Computed values

With r2SCAN+rVV10, we obtain for substrate-free 1L 2H-WSe2 with one In adatom (remark: not checked against measurements) a binding energy of the free neutral atom to the sheet (positive if bound) of 0.93 eV.
Calculations on intralayer Pd interstitial in free-standing monolayer 2H-MoS2 with rev-vdW-DF2 (remark: the same atoms are lower as another defect; not checked against measurements) yield a binding energy of the free neutral atom to the sheet (positive if bound) of -2.81 eV.
Calculations on an adatom of Ni on free-standing monolayer 1T-PtSe2 with rev-vdW-DF2 (remark: not checked against measurements) yield a binding energy of the free neutral atom to the sheet (positive if bound) of 2.98 eV.
With r2SCAN+rVV10, we obtain for an adatom of Au on free-standing monolayer WS2 (2H) under 2% biaxial compression (remark: not checked against measurements) a binding energy of the free neutral atom to the sheet (positive if bound) of 0.96 eV.
Calculations on fluorine adatom on a single layer of GaTe in vacuum, with no substrate with HSE06 (remark: the same atoms are lower as another defect; not checked against measurements) yield a binding energy of the free neutral atom to the sheet (positive if bound) of 2.28 eV.
With HSE06, we obtain for Cl adatom on freestanding monolayer 1T-SnS2 (remark: not checked against measurements) a binding energy of the free neutral atom to the sheet (positive if bound) of 0.49 eV.
Calculations on an adatom of Se on free-standing monolayer 1T-ZrSe2 with r2SCAN+rVV10 (remark: depends on the cell's size; not checked against measurements) yield a binding energy of the free neutral atom to the sheet (positive if bound) of 1.93 eV.
Calculations on an adatom of Au on free-standing pentagonal monolayer PdSe2 with r2SCAN+rVV10 (remark: depends on the cell's size; not checked against measurements) yield a binding energy of the free neutral atom to the sheet (positive if bound) of 1.99 eV.